First-principles data

crystal	symmetry	system	method	remark	result
Mo2N	I4_1/amd	unsupported (101) film with a thickness of 0.75 nm, made, 12-atomic-layer slab, Mo-terminated on both sides, unrelaxed spacing of 0.94 Å to the subsurface Mo/N layer, T = 300 K, transport along [010]	PBEsol on rescaled r²SCAN geometries	not checked against measurements	G_ball/W (ΔE_F = -0.2 eV) 5.60 G₀/nm; G_ball/W (ΔE_F = -0.1 eV) 5.22 G₀/nm; G_ball/W (ΔE_F = +0.1 eV) 4.10 G₀/nm; G_ball/W (ΔE_F = +0.2 eV) 3.84 G₀/nm
CoSi	P2_13	unsupported (100) film with a thickness of 0.66 nm, made, ordered adsorption of 5.2 H atoms per nm² on the upper surface of a film 12 atomic layers thick, both surfaces ending in Co/Si and cut 0.87 Å above the next Co/Si layer, current flow at 300 K along the in-plane <100> direction that conducts less	RPBE on rescaled r²SCAN geometries	not checked against measurements	ballistic electrical conductance per unit transverse length 2.54 G₀/nm; ballistic conductance normalised to cross-sectional area 0.294 ×10¹⁵ S/m²; conductance per unit cross section relative to bulk in the ballistic limit 3.91; ratio of electrical conductivity to that of the bulk for a common constant relaxation time 3.20; majority-spin fraction of the ballistic conductance 46 %
Al2Cu	I4/mcm	unsupported (110) film with a thickness of 0.71 nm, made, 7 atomic planes, Al termination top and bottom, bulk-truncated d_12(Al–Cu) = 0.77 Å, 300 K, I ∥ [001]	r2SCAN	not checked against measurements	G_ball/W (ΔE_F = -0.2 eV) 8.17 G₀/nm; G_ball/W (ΔE_F = -0.1 eV) 8.26 G₀/nm; G_ball/W (ΔE_F = +0.1 eV) 8.44 G₀/nm; G_ball/W (ΔE_F = +0.2 eV) 8.59 G₀/nm
Ir	Fm-3m	unsupported (100) film with a thickness of 0.39 nm, made, 2 ML, T = 300 K, I ∥ [011]	RPBE on rescaled r²SCAN geometries	not checked against measurements; the relaxation wasn't fully converged; functionals differ widely on its moments	ballistic electrical conductance per unit transverse length 10.7 G₀/nm; ballistic conductance normalised to cross-sectional area 2.14 ×10¹⁵ S/m²; conductance per unit cross section relative to bulk in the ballistic limit 1.07; ratio of electrical conductivity to that of the bulk for a common constant relaxation time 0.725; majority-spin fraction of the ballistic conductance 46 %
AlIr	Pm-3m	unsupported (111) film with a thickness of 0.78 nm, made, 9 atomic layers, Al-terminated on both sides, T = 300 K, transport along [10-1]	r2SCAN	not checked against measurements	ballistic electrical conductance per unit transverse length 6.35 G₀/nm; ballistic conductance normalised to cross-sectional area 0.632 ×10¹⁵ S/m²; conductance per unit cross section relative to bulk in the ballistic limit 2.07; ratio of electrical conductivity to that of the bulk for a common constant relaxation time 1.75
W	Im-3m	free-standing 1.11 nm thick (100) film, 7 atomic layers, 300 K, current along [001]	r2SCAN	not checked against measurements; the relaxation wasn't fully converged; magnetic here, unlike the bulk, perhaps spuriously; functionals differ widely on its moments	ballistic electrical conductance per unit transverse length 13.1 G₀/nm; ballistic conductance normalised to cross-sectional area 0.911 ×10¹⁵ S/m²; conductance per unit cross section relative to bulk in the ballistic limit 1.04; ratio of electrical conductivity to that of the bulk for a common constant relaxation time 0.595; majority-spin fraction of the ballistic conductance 55 %
RuSi	Pm-3m	unsupported (100) film with a thickness of 1.9 nm, made, 13 atomic layers, Si-terminated on both sides, T = 300 K, transport along [010]	PBEsol on rescaled r²SCAN geometries	not checked against measurements	G_ball/W (ΔE_F = -0.2 eV) 14.4 G₀/nm; G_ball/W (ΔE_F = -0.1 eV) 16.1 G₀/nm; G_ball/W (ΔE_F = +0.1 eV) 14.7 G₀/nm; G_ball/W (ΔE_F = +0.2 eV) 12.7 G₀/nm
Rh	Fm-3m	free-standing 1.21 nm thick (110) film, 9 atomic layers, with 9.8 O atoms/nm² adsorbed in an ordered layer on the top face, 300 K, current along [001]	r2SCAN	not checked against measurements; magnetic here, unlike the bulk, perhaps spuriously; functionals differ widely on its moments; another spin state competes	G_ball/W (ΔE_F = -0.2 eV) 18.5 G₀/nm; G_ball/W (ΔE_F = -0.1 eV) 18.2 G₀/nm; G_ball/W (ΔE_F = +0.1 eV) 18.2 G₀/nm; G_ball/W (ΔE_F = +0.2 eV) 18.4 G₀/nm
Ru	P63/mmc	free-standing 1.71 nm thick (0001) film, 8 atomic layers, with 7.9 O atoms/nm² adsorbed in an ordered layer on the top face, 300 K, current along [11-20]	RPBE on rescaled r²SCAN geometries	not checked against measurements	G_ball/W (ΔE_F = -0.2 eV) 27.1 G₀/nm; G_ball/W (ΔE_F = -0.1 eV) 26.8 G₀/nm; G_ball/W (ΔE_F = +0.1 eV) 28.3 G₀/nm; G_ball/W (ΔE_F = +0.2 eV) 28.8 G₀/nm
MoSi2	I4/mmm	unsupported (001) film with a thickness of 0.39 nm, made, 3 atomic planes, Si termination top and bottom, bulk-truncated d_12(Si–Mo) = 1.29 Å, 300 K, I ∥ [010]	PBEsol + non-self-consistent spin-orbit coupling on rescaled r²SCAN geometries	not checked against measurements; the relaxation wasn't fully converged; functionals differ widely on its moments; run without spin, though it may be magnetic	G_ball/W (ΔE_F = -0.2 eV) 7.07 G₀/nm; G_ball/W (ΔE_F = -0.1 eV) 7.03 G₀/nm; G_ball/W (ΔE_F = +0.1 eV) 7.62 G₀/nm; G_ball/W (ΔE_F = +0.2 eV) 6.16 G₀/nm
RhAl	Pm-3m	free-standing 1.89 nm thick (110) film, 9 atomic layers, 300 K, current along [001]	PBEsol + non-self-consistent spin-orbit coupling on rescaled r²SCAN geometries	not checked against measurements	G_ball/W (ΔE_F = -0.2 eV) 12.4 G₀/nm; G_ball/W (ΔE_F = -0.1 eV) 12.5 G₀/nm; G_ball/W (ΔE_F = +0.1 eV) 13.3 G₀/nm; G_ball/W (ΔE_F = +0.2 eV) 13.9 G₀/nm
NbAs	I4_1md	unsupported (001) film with a thickness of 0.59 nm, made, 4-atomic-layer asymmetric slab, ordered Cl adsorption on the Nb-terminated top side at 8.3 × 10¹⁴ atoms/cm², 300 K, conduction along the low-conductance in-plane <100> axis	PBEsol + non-self-consistent spin-orbit coupling on rescaled r²SCAN geometries	not checked against measurements	G_ball/W (ΔE_F = -0.2 eV) 3.15 G₀/nm; G_ball/W (ΔE_F = -0.1 eV) 2.43 G₀/nm; G_ball/W (ΔE_F = +0.1 eV) 2.31 G₀/nm; G_ball/W (ΔE_F = +0.2 eV) 2.21 G₀/nm
Al3Sc	Pm-3m	free-standing 0.61 nm thick (100) film, 3 atomic layers, both faces Al-terminated, with 6 H atoms/nm² adsorbed in an ordered layer on the top face, 300 K, current along [010]	RPBE on rescaled r²SCAN geometries	not checked against measurements	G_ball/W (ΔE_F = -0.2 eV) 5.82 G₀/nm; G_ball/W (ΔE_F = -0.1 eV) 5.60 G₀/nm; G_ball/W (ΔE_F = +0.1 eV) 5.02 G₀/nm; G_ball/W (ΔE_F = +0.2 eV) 4.62 G₀/nm
WSi2	I4/mmm	free-standing 0.91 nm thick (110) film, 4 atomic layers, 300 K, current along [1-1-1]	PBEsol on rescaled r²SCAN geometries	not checked against measurements	G_ball/W (ΔE_F = -0.2 eV) 9.49 G₀/nm; G_ball/W (ΔE_F = -0.1 eV) 8.15 G₀/nm; G_ball/W (ΔE_F = +0.1 eV) 5.38 G₀/nm; G_ball/W (ΔE_F = +0.2 eV) 5.51 G₀/nm
AlTi	P4/mmm	unsupported (111) film with a thickness of 0.69 nm, made, hkl and uvw in the 4-atom cell basis, number of atomic layers = 3, temperature 300 K, transport direction [11-2]	PBEsol on rescaled r²SCAN geometries	not checked against measurements; functionals differ widely on its moments; another spin state competes	G_ball/W (ΔE_F = -0.2 eV) 4.38 G₀/nm; G_ball/W (ΔE_F = -0.1 eV) 4.88 G₀/nm; G_ball/W (ΔE_F = +0.1 eV) 6.52 G₀/nm; G_ball/W (ΔE_F = +0.2 eV) 6.37 G₀/nm
TaAs	I41md	free-standing 0.69 nm thick (100) film, 4 atomic layers, 300 K, current along [001]	r2SCAN	not checked against measurements; very sensitive to the Fermi level	ballistic electrical conductance per unit transverse length 0.585 G₀/nm; ballistic conductance normalised to cross-sectional area 0.0658 ×10¹⁵ S/m²; conductance per unit cross section relative to bulk in the ballistic limit 3.56; ratio of electrical conductivity to that of the bulk for a common constant relaxation time 1.99